Computed values

compound	case	theory	remark	O K-edge absorption onset at a cross section of 0.25 Mb [eV]	center of mass of the O K-edge XAS spectrum between 528 and 548 eV [eV]	O K-edge XAS peak position (1st of 3 peaks) [eV]	O K-edge absorption peak energy (2nd of 3 peaks) [eV]	oxygen K-edge NEXAFS peak position (3rd peak out of 3) [eV]
InGaZnO4 in the amorphous phase	O atom (neighbours Ga at 1.87 Å (which has 4 O), Zn at 1.90 Å (3 O), Zn at 1.99 Å (4 O), In at 2.36 Å (5 O); 2.94 Å from the defect) at an O vacancy (charge +2; the missing O was bonded to 1 Ga and 2 Zn; nearest metals Zn at 2.6 Å, Zn at 2.8 Å, Zn at 2.9 Å, Ga at 2.9 Å and Ga at 3.5 Å), spectrum broadened by 1 eV, photon energies calibrated using the experimental ZnO peak	r2SCAN with a full core hole	such values missed their lab check; a learned potential made the glass	532.48	538.61	534.1	539.2	541.4